We ran DFT-r2SCAN on the (001) surface of Ni2Pd3 in I4/mmm and found that its work function φ is 4.93 eV. We ran DFT-r2SCAN on Sc2ZrFe3Ge3 in Pnma and found that its bulk modulus B is 113 GPa. When Mg3HfO5 in #13 (spin polarisation off) is calculated with DFT-r2SCAN, the ρ_calc is 5.59 g/cm³ and the atomization energy per atom is 6.01 eV/atom. We ran DFT-r2SCAN on Fe3Ni2Cu3 in #99 and found that its ρ_calc is 8.61 g/cm³, its decomposition energy (negative if stable) is 97 meV/atom, its atomization energy per atom is 4.33 eV/atom and its electronic DOS g(E_F) is 0.76 per eV per atom. When CrV(PO4)N in #5 is calculated with DFT-r2SCAN, the net magnetization is 0.00 μ_B/atom. We ran DFT-r2SCAN on LiNbMoB6 in R3m and found that its net magnetization is 0.00 μ_B/atom. We ran DFT-r2SCAN on Ta6Co6Be in #166 and found that its ρ_calc is 13.97 g/cm³, its atomization energy per atom is 6.31 eV/atom and its electronic DOS g(E_F) is 0.741 per eV per atom. We ran a photovoltaic cell's simulation (drift-diffusion, with HSE06's gap and AMSET on r2SCAN's bands) on TeS5 in #5 (light: 450, lifetime: 1, gap: HSE06, bands: semilocal) and found that its monochromatic cell efficiency η at 450 nm is 50.7 %, its V_oc under 450 nm laser irradiation is 1.65 V, its short-circuit current per unit incident power under 450 nm laser illumination is 352 mA/W and its PV cell fill factor under monochromatic laser light at 450 nm is 87 %. We ran r2SCAN+rVV10 on BrF5 in #14 and found that its V/N is 13.8 A^3/atom. We ran r2SCAN+rVV10 on Ca2SnS4 in I-42m and found that its ΔH_f is -1.48 eV/atom. When TiO(CO3) in #62 is calculated with r2SCAN+rVV10, the ΔH_f is -2.34 eV/atom. We ran r2SCAN+U on Ni2TiO4 in #227 and found that its net magnetization is 0.57 μ_B/atom.